DFT results

Within PBE0-D3(BJ)/SMD//B3LYP-D4, the aqueous oxidation of the Si-Si bond of Si(SiH3)(NH2)(OH)-SiH3 (a cluster model of silicon with nitrogen) by peracetic acid (3 further explicit waters, etchant at 1 mol/L, multistep oxidation) (remark: this method missed its lab check) is found to have an overall free-energy barrier ΔG‡ (25 °C, largest climb from the reactants or any earlier minimum) of 41.7 kJ mol⁻¹ and a log10 k (Eyring, per bond, k in s⁻¹, 25 °C, 1 M etchant) of 5.5.
a free-standing (101) film of 5 cation layers cut from tetragonal (P42/nmc) Hf0.5Zr0.5O2 (indexed on a 3.6 × 3.6 × 5.2 Å cell, Hf and Zr in alternate planes, with 2 H2O taken up on each face per 45 Å² cell) was studied in r²SCAN+rVV10 (remark: the same calculation in HSE06 missed its lab check; it may have no barrier to the lower form; sensitive to the arrangement of H; only metastable; the k-mesh can miss a band edge), where its ionization energy (IE) from the bulk VBM to the higher of the two faces' vacuum levels equals 7.29 eV and its bulk-referenced ionization potential on the side with the lower vacuum level equals 6.87 eV.
The removal of one surface atom as ZnCl2(g) on wurtzite ZnO(10-10) (initially clean) at a coverage of 1.5 HCl/nm² (surface area of 1.34 nm² per cell) was studied in HSE06//r²SCAN+rVV10 (remark: not checked against measurements; an upper bound), where its removal energy at the easiest site found, with any ligands taken from the surface equals 2.96 eV.
an O vacancy near the Al2O3/4H-SiC(0001) interface (0.8 Å into the amorphous Al2O3 from interface 1, the Si face, (0001), of 4H-SiC against Al2O3, total charge +1, reaction: H in the O vacancy → the vacancy + H on a nearby anion) was studied in r²SCAN + harmonic transition-state theory (remark: one path at one site in one model; only H's modes are counted; no tunnelling; not checked against measurements), where its kH/kD for the forward reaction at 125 °C equals 2.0 and its kH/kD for the forward reaction at 400 °C equals 1.7.
The reaction Ti(acac)4* → Ti vacancy + Ti(acac)4(g) at a top Ti atom (originally bonded to 4 O and 2 F) on fluorinated anatase TiO2 (101) slab with 10.3 F atoms per square nanometre (surface area of 1.16 nm² per cell) was studied in RPBE//r²SCAN+rVV10 (remark: not checked against measurements; crowded by its periodic images), where its energy to desorb the etch product equals -0.54 eV.
the reaction Ru(dmbd)(CO)3* → Ru(CO)3* + dmbd* on Ru(0001) precovered with 0.6 dmbd per nm² (1.59 nm² cell, dmbd: 2,3-dimethylbutadiene) was studied in harmonic transition-state theory on RPBE//rev-vdW-DF2 (remark: a ligand is bound by another atom than usual; DFT didn't follow the whole path; may be too fast, as any rise to the separated fragments isn't counted), where its log10(kf/s⁻¹) at 200 °C equals 0.7, its log10(kf/s⁻¹) at 300 °C equals 2.9 and its log10(kf/s⁻¹) at 400 °C equals 4.4.
Within LAK on r²SCAN geometries, a Ga atom (bonded to 4 O; 3.52 Å from the defect) at interstitial H (charge -1; as a hydroxyl; nearest metals Ga at 2.5 Å, Ga at 2.6 Å, Zn at 2.7 Å, Zn at 2.7 Å and Zn at 3.0 Å) in amorphous In-Ga-Zn oxide (In:Ga:Zn = 2:1:2) (remark: such values missed their lab check; a learned potential made the glass; it may ionize in a larger cell; metals trap two of the electrons, and in HSE06 such forms are almost never as stable as charge +1; includes a lasting rearrangement of the glass) is found to have a ⁷¹Ga NMR quadrupolar coupling parameter C_Q of -15.8 MHz.
a 4-atom Ru cluster on Cu(111) (unreacted with the surface) was studied in RPBE (remark: the same calculation in r2SCAN+rVV10 missed its lab check; its magnetic state differs between methods), where its energy of the heaped or upright form less the flat-lying form equals 1.77 eV.
The jump of one host Si atom into a neighboring Si vacancy in PdSi in Pnma (2.76 Å jump with fractional vector -0.35, -0.5, -0.14) was studied in RPBE (remark: not checked against measurements), where its migration barrier equals 0.83 eV.
Within ωB97M-V//r²SCAN+rVV10, the reaction Mo(CO)6 → MoC6O6(NH2)* (in which the surface's Si-N bond parts, with what it took from the surface in brackets) at a full inhibitor layer of CF3COOH (bound by CF3COOH + NH2* → C2O2F3* + NH3; 3.4 per nm²) on amorphous Si3N4 with 4.3 NH2 and 4.3 NH per nm² (1.16 nm² cell) (remark: not checked against measurements; its edge-sharing tetrahedra may be unusually reactive; one patch of a glass that a learned potential made; the slab has a lower form) is found to have a transition-state level, with the zero of energy at the separated reactants of 1.76 eV, a ΔE‡ (from the adsorbed state) of 2.46 eV, an inhibitor-induced shift in transition-state energy (inhibited minus uninhibited surface, each at its best site) of 0.59 eV and an energy change of reaction from isolated reactants to adsorbed products of -0.04 eV.
Within transition-state theory on ωB97M-V//r²SCAN+rVV10, tricarbonyl(trimethylenemethane)ruthenium adsorbed on a full inhibitor layer of benzoic acid (bound by PhCOOH + OH* → C7H5O2* + H2O; 0.7 per nm²) on methyl-functionalized amorphous SiO2 (model of SiOCH) with 2.8 Si-CH3/nm² and 1.4 OH/nm² (1.45 nm² supercell, gas pressure 10 Pa) (remark: not checked against measurements; one patch of a glass that a learned potential made; the slab may have a lower form; with estimated vibrations) is found to have a log10 θeq of the intact molecule at 250 °C, neglecting reactions of -8.2.
Within harmonic transition-state theory on r²SCAN+rVV10//rev-vdW-DF2, surface dissociation of adsorbed Cl2 to 2 adsorbed Cl atoms on the silicon-terminated (10-12) facet of NbSi2 (remark: the same calculation in rev-vdW-DF2 missed its lab check on barriers; no saddle, as the path falls straight to the products; a reactant or product has no intact minimum) is found to have a log10 kb (s⁻¹ per site, unit coverages) at 300 °C of -23.8.
Within r2SCAN meta-GGA, a Ga atom (neighbours O at 1.94, 1.94, 1.98, 1.99, 2.02 and 2.11 Å; nearest metal Ga at 2.77 Å; 2.63 Å from the defect) at interstitial H (charge 0; as a hydroxyl; nearest metals Ga at 2.1 Å, Ga at 2.5 Å, Ga at 2.6 Å, Ga at 3.0 Å and Ga at 3.0 Å) in a-Ga2O3 (remark: not checked against measurements; a learned potential made the glass; it may ionize in a larger cell; this method's Ga and In couplings were 30 to 70% too small in two measured radicals; the isotropic part lacks core polarization; this form is never the stable one in HSE06) is found to have an isotropic component of the ⁶⁹Ga hyperfine coupling tensor of 101 MHz, a ⁶⁹Ga principal hyperfine coupling (smallest in magnitude) of 99.0 MHz, an intermediate-magnitude principal value of the ⁶⁹Ga hyperfine tensor of 99.0 MHz and a largest-magnitude principal value of the ⁶⁹Ga hyperfine tensor of 105 MHz.
the aqueous conversion of [HfCl2(H2O)5]²⁺ (distorted pentagonal bipyramidal, singlet) to [HfCl2(H2O)6]²⁺ (dodecahedral, singlet) (liquid water as the balancing species) was studied in LC-ωPBE-D3(BJ)/SMD//B3LYP-D4 with no outer waters (remark: not checked against measurements), where its standard Gibbs energy change at 25 °C equals 2.8 kJ mol⁻¹.
Sn-substituted Pca2₁ ZrO2, 18.8% of cation sites (unstressed, disorder represented by a single Zr26Sn6O64 quasirandom cell) was studied in r²SCAN+rVV10 (remark: not checked against measurements), where its cell parameter a equals 5.304 Å, its lattice constant b equals 5.045 Å and its c-axis length equals 5.091 Å.
Within r2SCAN meta-GGA, the anti-phase boundary on the (110) plane in AlIr in Pm-3m (displacement 1/2[1-11], after in-plane sliding from the ideal geometry, 3% out-of-plane tensile strain, constant-stress work term included) (remark: rough) is found to have a normal displacement across the fault (positive for expansion) of 0.20 Å.